interstitial H in a stack of orthorhombic Hf0.5Zr0.5O2 between W(001) electrodes with 6.0 more O per nm², 8.5 Å from the electrode's outer plane at interface 2, in the orthorhombic Hf0.5Zr0.5O2, 7.5×10¹³ per cm²
functional: LAK
remark: one site in one model; only one void was searched; not checked against measurements
formation energy at the electrode's Fermi level (against H2 molecules): 1.10 eV

Al on Zr's site in a stack of monoclinic ZrO2(010) between TiN(001) electrodes with 5.5 more O per nm², 5.9 Å from the electrode's outer plane at interface 1, in the monoclinic ZrO2, at a site bonded to 7 O, 9.2×10¹³ per cm²
functional: LAK
remark: one site in one model; not checked against measurements
formation energy at the electrode's Fermi level (against fcc Al and hcp Zr): 2.18 eV

Al on Hf's site in a stack of amorphous HfO2 between TiN(001) electrodes, 8.8 Å from the electrode's outer plane at interface 2, in the amorphous HfO2, at a site bonded to 6 O, 8.6×10¹³ per cm²
functional: r²SCAN
remark: one site in one model; not checked against measurements
formation energy at the electrode's Fermi level (against fcc Al and hcp Hf): 1.04 eV

Al_Hf substitution in the TaN(001)/amorphous HfO2/TaN(001) sandwich containing 4.8 extra O per nm², 9.7 Å from the electrode's outer plane at interface 1, in the amorphous HfO2, at a site bonded to 7 O, 8.0×10¹³ per cm²
functional: HSE
remark: one site in one model; includes a wider rearrangement of the stack; a hybrid's energy for a metal is a doubtful reference; not checked against measurements
formation energy at the electrode's Fermi level (against fcc Al and hcp Hf): 0.39 eV

vacant O site in a stack of non-crystalline Al2O3 between TiN(001) contacts with 5.2×10¹⁴ more O atoms per cm², 9.3 Å from the electrode's outer plane at interface 2, in the amorphous Al2O3, at a site bonded to 4 Al, 8.6×10¹³ per cm²
functional: HSE
remark: one site in one model; includes a wider rearrangement of the stack; a lone defect's would differ; not checked against measurements
formation energy at the electrode's Fermi level (against O2 molecules): 3.57 eV
scavenging energy to move this site's O into the electrode (negative if favourable) (between the electrode's inner atoms): 5.31 eV
scavenging energy to move this site's O into the electrode (negative if favourable) (in a vacancy of N that the electrode already has): -0.89 eV

O interstitial in a metal–insulator–metal stack of amorphous Al2O3 with Pt(111) electrodes, 1.5 Å from the electrode's outer plane at interface 2, 9.9×10¹³ per cm²
functional: GGA-PBEsol
remark: one site in one model; includes a wider rearrangement of the stack; not checked against measurements
formation energy at the electrode's Fermi level (against O2 molecules): -1.24 eV

Al_Hf in a stack of (010)-oriented m-HfO2 between (110)-oriented Mo electrodes, 2.9 Å from the electrode's outer plane at interface 1, at a site bonded to 1 Mo + 5 O, 9.4×10¹³ per cm²
functional: GGA-PBEsol
remark: one site in one model; includes another atom's leaving its site; not checked against measurements
formation energy at the electrode's Fermi level (against fcc Al and hcp Hf): 1.44 eV

Y on Si's site in a stack of amorphous SiO2 between Mo(110) electrodes with 1.8 more O per nm², 3.9 Å from the electrode's outer plane at interface 1, in the amorphous SiO2, at a site bonded to 4 O, 8.9×10¹³ per cm²
functional: HSE
remark: one site in one model; the defect moves or rebonds away from this site; includes a wider rearrangement of the stack; a hybrid's energy for a metal is a doubtful reference; not checked against measurements
formation energy at the electrode's Fermi level (against hcp Y and Si): -3.97 eV

an O vacancy in a stack of monoclinic HfO2(010) between W(110) electrodes with 5.6 more O per nm², 7.3 Å from the electrode's outer plane at interface 2, in the monoclinic HfO2, at a site bonded to 3 Hf, 9.4×10¹³ per cm²
functional: LAK
remark: one site in one model; not checked against measurements
formation energy at the electrode's Fermi level (against O2 molecules): 6.66 eV
scavenging energy to move this site's O into the electrode (negative if favourable) (between the electrode's inner atoms): 7.32 eV
energy to move this site's O to the nearer interface (negative if favourable): 2.82 eV

F on O's site in a stack of amorphous Al2O3 between W(110) electrodes, 1.9 Å from the electrode's outer plane at interface 1, at a site bonded to 1 Al + 3 W, 8.8×10¹³ per cm²
functional: LAK
remark: one site in one model; not checked against measurements
formation energy at the electrode's Fermi level (against F2 molecules and O2 molecules): -0.06 eV

interstitial O in a stack of amorphous HfO2 and amorphous SiO2 between TiN(001) electrodes with 1.7 more O per nm², 2.0 Å from the electrode's outer plane at interface 1 (with the amorphous HfO2), 8.6×10¹³ per cm²
functional: LAK
remark: one site in one model; the defect moves or rebonds away from this site; includes a wider rearrangement of the stack; not checked against measurements
formation energy at the electrode's Fermi level (against O2 molecules): -5.01 eV

N on C's site in a stack of monoclinic HfO2(001) between Ti3AlC(001) electrodes, 2.1 Å inside the electrode from interface 1, at a site bonded to 6 Ti, 7.5×10¹³ per cm²
functional: HSE
remark: one site in one model; run without spin; not checked against measurements
formation energy at the electrode's Fermi level (against N2 molecules and graphite): -1.70 eV